Ru2Ga intermetallic [P63/mmc]
functional: DFT (PBEsol)
density of states within about 0.2 eV of the Fermi level: 1.086 states/eV per atom
spin polarisation near the Fermi level: -3.99 %
largest spin moment on one atom: 0.860 μB

AgCuTa2O6 (silver copper tantalum oxide) [R32], +1% uniaxial strain parallel to [0001]
functional: DFT (PBEsol)
mean transverse strain: -0.334 %